Calculated properties

r2SCAN run on orthorhombic SrPt2Zn5 [Immm, No. 71] finished: minimum platinum–zinc bond distance d_min = 2.46 angstrom, minimum strontium–platinum bond distance d_min = 3.24 angstrom